{"compound": "CaAs2P", "space_group": "P-1", "method": "r2SCAN meta-GGA", "remark": "without scattering by electrons", "lattice thermal conductivity along a at 300 K by the Boltzmann equation in r2SCAN [W/(m K)]": 2.60, "lattice thermal conductivity along b at 300 K by the Boltzmann equation in r2SCAN [W/(m K)]": 3.16, "lattice thermal conductivity along c at 300 K by the Boltzmann equation in r2SCAN [W/(m K)]": 4.29, "mean lattice thermal conductivity with one isotope of each element at 300 K by the Boltzmann equation in r2SCAN [W/(m K)]": 3.27, "lattice thermal conductivity in its best direction at 300 K by the Boltzmann equation in r2SCAN [W/(m K)]": 4.34}
{"compound": "rhombohedral Hf₇Ba₂O₁₆", "space_group": "R3̄", "method": "r2SCAN meta-GGA", "bulk modulus [GPa]": 197}
{"compound": "tetragonal HgCu₂O₂", "space_group": "P4₃2₁2", "method": "r2SCAN meta-GGA", "net magnetic moment [μB per atom]": 0.00}
{"compound": "monoclinic SnCdI₄", "space_group": "P2/m", "system": "carriers: holes", "method": "HSE06 hybrid DFT", "least vertical distance from the holes' band to the next, near its edge, in HSE06 [eV]": 0.89, "mean hole mass within the layers in HSE06 [mₑ]": 1.019}
{"compound": "orthorhombic BiSnK₂", "space_group": "Pbcm", "system": "(230) face", "method": "r2SCAN meta-GGA", "remark": "perhaps lowered by a distortion", "surface energy [J/m²]": 0.34}
{"compound": "monoclinic Co₃Ni₂O₈", "space_group": "C2/m", "method": "r2SCAN meta-GGA", "shear modulus [GPa]": 94, "Young's modulus [GPa]": 241}
{"compound": "monoclinic Ga₅P₃Te₃", "space_group": "Cm", "method": "r2SCAN meta-GGA", "net magnetic moment [μB per atom]": 0.00}
{"compound": "GaAl2N3", "space_group": "Cmc21", "system": "temperature: 300, mass of: Ga, mass: 27.0", "method": "Boltzmann equation in r²SCAN, with Ga's mass set to 27", "share of the lattice thermal conductivity that is tunnelling between modes at 300 K by the Boltzmann equation in r2SCAN, with one element's mass changed [%]": 0.51, "share of the heat-carrying phonons' scattering that is by four-phonon collisions at 300 K by the Boltzmann equation in r2SCAN, with one element's mass changed [%]": 2.0, "free path beyond which half of the heat is carried at 300 K by the Boltzmann equation in r2SCAN, with one element's mass changed [nm]": 405.1, "lattice thermal conductivity along a at 300 K by the Boltzmann equation in r2SCAN, with one element's mass changed [W/(m K)]": 238.50, "lattice thermal conductivity along b at 300 K by the Boltzmann equation in r2SCAN, with one element's mass changed [W/(m K)]": 255.84, "lattice thermal conductivity along c at 300 K by the Boltzmann equation in r2SCAN, with one element's mass changed [W/(m K)]": 242.05}
{"compound": "monoclinic Ni₄ZnO₅", "space_group": "C2/m", "method": "r2SCAN meta-GGA", "density [g/cm³]": 6.89, "energy above competing phases [meV/atom]": 29, "cohesive energy [eV/atom]": 4.66}
{"compound": "trigonal CdSb₂O₆", "space_group": "P3̄1m", "method": "HSE06 hybrid DFT", "remark": "without LO-TO splitting", "highest zone-center phonon frequency [cm⁻¹]": 683}
{"compound": "cubic tin diselenide (SnSe₂)", "space_group": "Pa3̄", "system": "(201) face", "method": "r2SCAN meta-GGA", "surface energy [J/m²]": 0.10}
{"compound": "Ta7Mo5", "space_group": "Cmmm", "system": "(120) surface", "method": "r2SCAN meta-GGA", "surface energy [J/m²]": 3.01}
{"compound": "triclinic Fe₉O₁₀", "space_group": "P1̄", "method": "HSE06, on the structure from r²SCAN+U, of the electrons alone, at long wavelengths", "refractive index in HSE06": 2.392, "birefringence in HSE06": 0.308}
{"compound": "α-strontium pyrovanadate", "space_group": "P1̄", "method": "r2SCAN meta-GGA", "shear modulus [GPa]": 25, "Young's modulus [GPa]": 67}
{"compound": "DyFe2Ge2", "space_group": "I4/mmm", "method": "r2SCAN meta-GGA", "density [g/cm³]": 8.40, "energy above competing phases [meV/atom]": -32, "states at Fermi level [per eV per atom]": 0.31}
{"compound": "rhombohedral PdZnF₆", "space_group": "R3̄", "method": "Boltzmann equation in r²SCAN+rVV10", "share of the lattice thermal conductivity that is tunnelling between modes at 300 K by the Boltzmann equation in r2SCAN [%]": 4.00, "ratio of the best direction's lattice thermal conductivity to the worst's at 300 K by the Boltzmann equation in r2SCAN": 1.39, "lattice thermal conductivity in its worst direction at 300 K by the Boltzmann equation in r2SCAN [W/(m K)]": 6.73, "mean width of the phonons, as a share of their frequency, at 300 K by the Boltzmann equation in r2SCAN [%]": 2.50, "mean lattice thermal conductivity at 300 K by the Boltzmann equation in r2SCAN [W/(m K)]": 7.61}